First-principles data

[LDA] disilicon dinitride oxide(010) slab in Cmc21, 5.5 Å thick layer: electron affinity χ = 3.99 eV
[LDA] ZrTiN(010) slab in Cmmm, 15.4 Å thick layer: WF = 2.88 eV
[MACE-MPA-0+D3(BJ) (machine-learned potential)] ordered WS0.75Se1.25 in P3m1, neutral Se-on-W antisite (SeW) (site 1 of 4), 36-atom host supercell, chemical potentials taken from the elemental phases: E_f = 4.19 eV
[PBE] ordered RuGe0.5Si0.5(100) slab in P21, 9.5 Å thick layer (remark: doubtful: it includes the strain energy of another functional's geometry): γ_surf = 1.72 J/m^2